Calculated properties

When the band of the O-H stretch of hydrogen-bonded OH bonded to In and Zn (one mode per cell) at the reacting site after the step O-H* + O-AlMe2* → (O)2AlMe* + CH4 (earlier: AlMe3 monomer binds at O-H and loses Me as CH4) on amorphous InGaZnO4 with 6.9 OH per nm² (1.2 nm² cell) is calculated with r²SCAN+rVV10 (remark: one small patch, and a learned potential made the glass; noisy force constants; the product may have lower forms), the bond-projected interatomic force constant in Cartesian coordinates is 46.4 eV/Å².
When the band of the antisymmetric C-H stretch of CH3 bonded to O (6 modes per cell) at the reacting site after the step Hf-O-H* + Ti(OMe)4 → Hf-O-Ti(OMe)3* + MeOH (earlier: HfCl4 binds at O-H and loses Cl as HCl, then H2O replaces the grafted group's Cl with OH, releasing HCl (three times)) on α-cristobalite SiO2(101) surface with 4.9 single silanol groups per nm² (1.6 nm² cell) is calculated with PBEsol (remark: such values missed their lab check in r2SCAN+rVV10; the product may have lower forms), the intensity-weighted harmonic frequency ΣI_iω_i/ΣI_i is 3001 cm-1.
We ran DD-r²SCAN on Sb_Zn in ZnO (net spin 0 μB at charge +3 and 1 μB at charge +2, in a metastable form at charge +2) (remark: one charge is never the lowest (negative U); such values missed their lab check) and found that its optical ionization energy (vertical) for electron detrapping from charge +2 is 2.17 eV and its vertical optical emission energy, defect to valence band, charge +2 before capture is 1.18 eV.
When the reaction MoOF4(g) + SiHCl3(g) → MoO(SiCl3)F3(g) + HF(g) is calculated with transition-state theory with Eckart tunneling on PW6B95-D3(BJ)//ωB97X-D3(BJ) (ωB97X-V for some structures) (remark: not checked against measurements), the log10 of the bimolecular rate constant in cm³/(molecule·s) at 100 °C (high-pressure limit) is -41.4, the log10 of the bimolecular rate constant in cm³/(molecule·s) at 200 °C (high-pressure limit) is -35.8, the log10 of the bimolecular rate constant in cm³/(molecule·s) at 300 °C (high-pressure limit) is -32.1 and the log10 of the bimolecular rate constant in cm³/(molecule·s) at 400 °C (high-pressure limit) is -29.4.
When the SF6/β-Si3N4(0001) adsorption system, bare surface (coverage 0.67 per nm², intact) is calculated with RPBE-D3//r²SCAN+rVV10 (remark: not checked against measurements; the surface is metastable, as it has a lower form; at best metastable, as a reacted form is lower in r2SCAN+rVV10), the ΔE_ads (negative means binding) is -0.15 eV.
When Nb_Al in α-Al2O3 (space group #167) (charge +1, spin 1/2, about C1 symmetry) is calculated with HSE06, the total spin population on the Al atoms is 0.02 electrons, the total spin population on the Nb atoms is 0.77 electrons and the total spin population on the O atoms is 0.21 electrons.
When the Al(C2H5)3 adsorbate on the IrAl(110) slab with mixed Al–Ir termination and a pre-existing F adlayer of 9.8 atoms/nm² (1.02 nm² cell) is calculated with rev-vdW-DF2 (remark: this method missed its lab check on clean surfaces; the surface itself rearranges; an adsorbed state may be short-lived; it may split as it lands; the layer has a lower arrangement that the search missed; the search may have missed a lower arrangement of the layer; may include a further rebuilding of the surface), the binding energy to the surface (negative if bound) is -2.34 eV.
When ZrO2 (polar orthorhombic Pca2₁) doped with Ga on 6.25% of the cation sublattice and charge-balanced by vacancies on 1.56% of O sites ((001) film at +3% biaxial strain, one quasi-random Zr30Ga2O63 cell, lowest unconstrained path found for polarization reversal in 32 formula units) is calculated with PBEsol (remark: not checked against measurements; the polar phase is strongly distorted), the transition-state energy for polarization switching, relative to the initial polar state is 45.4 meV per formula unit.
When the loss of H⁺ from [Fe(C2HO4)(H2O)4]⁺ to give [Fe(C2O4)(H2O)4] in water (ligand, in any protonation state: oxalate) is calculated with ωB97M-V/SMD//B3LYP-D4 with no outer waters and a literature proton hydration energy (remark: this method missed its lab check; the method's mean absolute error on like measurements is 4.1 log units), the acidity constant pK_a at 25 °C is -0.9 and the standard free energy of reaction (ΔG°_r, 25 °C) is -5.1 kJ mol⁻¹.
We ran binary-encounter-Bethe (BEB) theory on G0W0 levels//ωB97X-D3(BJ) on gaseous HCS (name: thioformyl radical) (remark: not checked against measurements) and found that its electron-impact TICS at 10 eV is 0.154 Å², its electron-impact TICS at 12 eV is 0.397 Å², its electron-impact TICS at 15 eV is 1.21 Å², its electron-impact TICS at 20 eV is 2.62 Å², its electron-impact TICS at 30 eV is 4.52 Å² and its electron-impact TICS at 50 eV is 5.88 Å².
We ran r²SCAN (VASP) on Mg substituting for Al at an intrinsic stacking fault (ISF) on (111) in cubic AlN (space group #216) (charge -1) (remark: not checked against measurements; uncertain by about 0.02 eV from the potential step across the fault) and found that its dopant segregation energy at the site closest to the fault plane, taken from the side of the polar fault with the lower dopant energy, negative values meaning segregation is favored is 0.255 eV and its minimum segregation energy over sites near the planar fault, for the side of the polar fault on which the defect has the lower energy, negative if bound to the fault is -0.022 eV.
We ran r2SCAN on O on C's site in C (space group Fd-3m) (net spin 0 μB at charge +2 and 1 μB at charge +1) (remark: the carrier changes its orbital on the way; one charge would lose its carrier to a band; such barriers missed their lab check, and real ones can be far lower) and found that its classical hole-capture energy barrier from the crossing of the configuration-coordinate curves, initial charge +1 is 0.19 eV and its Marcus barrier for hole capture in charge state +1 is 0.16 eV.
We ran DLPNO-CCSD(T)/CBS//B3LYP-D4 plus ωB97M-V/SMD solvation on hydrolysis of the Si–N bond in the silicon nitride cluster model Si(OH)3-NHSiH3 by water in aqueous solution (1 further explicit water, in pure water, associative path) (remark: this method missed its lab check; the change with temperature is unreliable; ωB97M-V's Si-N barriers are far below those from measured etch rates) and found that its decadic logarithm of the Eyring–Polanyi rate per bond in s⁻¹ at 80 °C in neat water is -4.7 and its decadic logarithm of the Eyring–Polanyi rate per bond in s⁻¹ at 160 °C in neat water is -3.0.
We ran RPBE ΔSCF on r²SCAN+rVV10 geometries on a C atom (bonded to 3 H and C; one of 2 alike) of intact adsorbed iPrOH on bare Mo(110) surface (coverage 0.89 per nm²) (remark: not checked against measurements; the hole is probably overscreened in this small cell) and found that its core-level C 1s binding-energy shift (relative to C bonded to 3 H and C in gaseous iPrOH, a mean over 2 such atoms, after adding the adsorbate-free surface's work function) is -0.61 eV.
When gaseous Zr(NHtBu)(OMe)3 (name: (tert-butylamido)trimethoxozirconium) is calculated with r²SCAN-D4//ωB97X-D3(BJ) (remark: not checked against measurements), the ionisation energy (vertical) is 7.61 eV and the adiabatic ionisation potential (AIP) is 7.14 eV.
We ran rev-vdW-DF2 on the band of the antisymmetric Ga-N stretch of N bonded to three Ga and Mo (the highest in wavenumber of 3 such; one mode per cell) at the reacting site after the step MoO2Cl2 → MoO2Cl* + Cl* on uncovered GaN(10-10) (1.0 nm² cell) (remark: the product may have lower forms) and found that its average bond length for the stretching mode is 1.997 Å.
When Zn in the Σ19 (331)[1-10] symmetrical tilt grain boundary of fcc Cu (substituting for Cu, 3.59 solute atoms per nm²) is calculated with r2SCAN, the shortest Zn–Zn interatomic distance is 2.53 Å, the closest Zn-Cu approach is 2.58 Å, the Bader partial charge on the Zn solute is 0.21 e and the solute-induced expansion normal to the boundary (relative to the clean boundary) is 0.06 Å.
We ran PBEsol on r²SCAN+rVV10 geometries on perovskite BaZrO3 with 1 Zn for Zr and 2 Nb for Zr in 8 formula units (lowest arrangement found, stress-free, space group P4/m, pseudocubic axes a ≤ b ≤ c) (remark: this method missed its lab check; its symmetry isn't settled) and found that its optical dielectric constant along the a axis is 5.09, its bb component of the electronic dielectric tensor is 5.08 and its high-frequency dielectric constant along c is 5.08.
When an O atom (bonded to 2 In and 2 Ga; 3.38 Å from the defect) at interstitial H (charge +1; as a hydroxyl; nearest metals Ga at 2.4 Å, Ga at 2.5 Å, Ga at 2.9 Å, Ga at 2.9 Å and In at 3.4 Å) in amorphous In-Ga-Zn-O (In:Ga:Zn = 2:3:1) is calculated with HSE06 on r²SCAN geometries (remark: such values missed their lab check; a learned potential made the glass), the ¹⁷O NMR quadrupolar coupling parameter C_Q is -3.89 MHz.
We ran transition-state theory on r²SCAN+rVV10 on a single Al adatom at an A step (with a square microfacet), with Zn in every second site of its edge, of Al(111) (remark: this method missed its lab check on barriers; the adatom is metastable, as it's lower once it enters or rearranges the surface; the added element's arrangement is assumed; the prefactor is assumed, and may be tenfold off; only a scale, as the barrier is under 3 kT) and found that its exchange rate per path for step descent at 25 °C is 3e+12 s⁻¹, its exchange rate per path for step descent at 100 °C is 3e+12 s⁻¹, its exchange rate per path for step descent at 250 °C is 2.9e+12 s⁻¹ and its exchange rate per path for step descent at 400 °C is 2.9e+12 s⁻¹.
When an O atom (neighbours Ga at 1.83 Å (which has 4 O), Ga at 1.84 Å (4 O), Zn at 2.13 Å (4 O); 3.5 Å from the defect) at an O vacancy (charge +2; the missing O was bonded to 1 Ga and 2 Zn; nearest metals Ga at 1.9 Å, Zn at 2.6 Å, Zn at 3.0 Å, Ga at 3.0 Å and Zn at 3.6 Å) in amorphous Ga-Zn-O with Ga:Zn = 1:2 is calculated with r2SCAN (remark: not checked against measurements; a learned potential made the glass; without the cell's charged background, about 0.2 eV higher per unit of positive charge; with the core hole its sign may differ), the initial-state oxygen 1s core-electron binding energy minus its mean value in the film without defects is -0.49 eV and the ΔEB(O 1s, initial state) with respect to the same site in the defect-free cell is -0.83 eV.
We ran r2SCAN on S_As in cubic BAs (neutral, 1 unpaired electron) and found that its on-site spring constant k_min of sulfur in the most compliant direction is 9.2 eV/Å², its S self-force constant in the principal direction of intermediate stiffness is 16.5 eV/Å² and its on-site force constant of S along the stiffest direction is 16.5 eV/Å².
When the band of the symmetric Ru-C stretch of CH bonded to two C and Ru (one mode per cell) at the reacting site after the step O-H* + RuCp2 → O-Ru(C5H5)* + CpH on hydroxylated monoclinic HfO2(-111), with 2.3 terminal OH and 2.3 bridging OH per nm² (1.3 nm² cell) is calculated with PBEsol (remark: not checked against measurements; the product may have lower forms; rough, from few k-points), the in-plane IR intensity per cell (x + y) is 220 km/mol.
We ran HSE06 on the Se_Si–Pt_Si pair in Si (in its lowest form at each charge) and found that its (2+/+) defect level above the top of the valence band is 0.30 eV, its linear pressure coefficient of ε(+2/+1) − E_VBM is -1 meV/GPa and its pressure coefficient of the (+2/+1) transition level relative to the conduction band, as depth below the CBM is -17 meV/GPa.
We ran ωB97M-V/SMD//B3LYP-D4 on the aqueous Si(OH)3-OSi(OH)2F + HF reaction (Si–O cleavage, SiO2 cluster model) (3 further explicit waters, etchant at 1 mol/L, associative path) (remark: this method missed its lab check) and found that its electronic energy of the reactant complex relative to the isolated reactants is -56.2 kJ mol⁻¹, its ΔEel(separated reactants → TS1, Si–F formation + 2 H transfers) is -25.8 kJ mol⁻¹, its electronic energy of adduct IM1 with respect to the separated reactants is -52.3 kJ mol⁻¹, its electronic energy of TS2 (H transfer) relative to the separated reactants is -37.2 kJ mol⁻¹, its electronic energy of the adduct intermediate IM2 with respect to the separated reactants is -39.0 kJ mol⁻¹ and its electronic energy of the third saddle point (Si-O breaking) relative to the separated-reactant limit is -36.8 kJ mol⁻¹.
When a Si dangling bond (backed by two Si and one Ge, a centre of the Pb family) with added Cl near the interface of SiO2/Si0.75Ge0.25(001) strained to Si (0.9 Å into the Si0.75Ge0.25 from interface 1) is calculated with r2SCAN (remark: one site in one model; the site was built around H, so may be tight; a lower structure may be missing; not checked against measurements), the reaction energy ΔE of passivation by atom exchange with Cl2 molecules, for a Fermi level in the middle of the Si0.75Ge0.25 band gap (ΔE < 0 if exothermic) is -2.67 eV and the energy of passivation by HCl with release of 1/2 H2 (exothermic if negative), Fermi level at mid-gap of Si0.75Ge0.25 is -1.70 eV.
We ran HISS on a normal Si-Si bond with added chlorine near the Si(001)/SiO2 interface in model 3 (1.6 Å into the Si from interface 1) (remark: one site in one model; shallow levels aren't counted; the passivant doesn't stay bonded at the defect; the defect moves or rebonds away from this site; its depth differs with its charge) and found that its equilibrium charge state at EF = E_VBM of Si is 1 e and its stable defect charge at the n-type limit of the Si gap (EF = E_CBM) is -1 e.
When a Cl atom (in BCl2; bonded to B; one of 2 alike) of the adsorbed product of the step Si-H* + BCl3 → Si-BCl2* + HCl on Si0.5Ge0.5(100)-(2×1):H with one H per dimer atom (coverage 0.82 per nm²) is calculated with HSE06 ΔSCF on r²SCAN+rVV10 geometries (remark: its lab check passed, but had no case like this; one random arrangement of the alloy; the product may have lower forms), the EB(Cl 2p3/2) (adsorbate-free surface E_vac = 0, calibrated to one experimental line) is 204.64 eV.
We ran r2SCAN on N substituting for O near the a-HfO2/a-In3GaZn2O8 interface (0.5 Å into the amorphous HfO2 from interface 1, at a site bonded to 2 Hf + 1 In + 1 Zn, Fermi level at the VBM of amorphous In3GaZn2O8, against N2 molecules and O2 molecules) (remark: one site in one model; not converged with the cell's size; not checked against measurements) and found that its E_f (q = +2) is 3.91 eV.
When the La_Zr–Cl_O pair in monoclinic ZrO2 (charge 0, on the O site with 3 Zr at 2.05 to 2.16 Å, atom: Zr with 6 O at 2.05 to 2.30 Å and 1 Cl at 2.46 Å, 2.5 Å from the defect) is calculated with r2SCAN, the ground-state partial charge on zirconium from Bader analysis is 2.60 e and the Zr Bader charge variation ΔQ with respect to the perfect lattice is -0.06 e.
When Bi_Zn in sphalerite (ZnS) is calculated with HSE06 (remark: this charge state isn't settled), the nearest-neighbor Bi-S distance (charge state +2) is 2.57 Å and the bismuth displacement from the lattice site in the +2 charge state is 0.04 Å.
We ran LAK on r²SCAN geometries on an O atom (bonded to 2 Ga and 1 Zn; 3.28 Å from the defect) at an O vacancy with one H 2.6 Å away (charge -1; as H on metal; the missing O was bonded to 1 Ga and 3 Zn; the metals nearest to the vacant site are Ga at 1.5 Å, Zn at 1.7 Å, Zn at 1.8 Å, Zn at 3.0 Å and Ga at 3.3 Å) in amorphous In-Ga-Zn-O (In:Ga:Zn = 1:3:2) (remark: such values missed their lab check; a learned potential made the glass; metals trap two of the electrons, and in HSE06 such forms are almost never as stable as charge +1) and found that its ¹⁷O NMR quadrupolar coupling parameter C_Q is 5.51 MHz.